AgBiP2Se6 (R-3, no. 148), Cl replacing Se, site 18f at 0.0 0.37 0.63 by r²SCAN+rVV10 with HSE06 band edges (remark: further charges may be stable) -> transition level above valence band (+1/-1) 0.83 eV, transition level below conduction band (+1/-1) 1.22 eV
ZnCN2 (I-42d, no. 122), missing N atom, in equilibrium with the phases into which the crystal would decompose by r²SCAN with HSE06 band edges -> formation energy with Fermi level at valence band top (charge +1) -0.34 eV, formation energy with Fermi level at valence band top (charge 0) 2.82 eV, formation energy with Fermi level at valence band top (charge -1) 6.12 eV, formation energy with Fermi level at valence band top (charge -2) 10.87 eV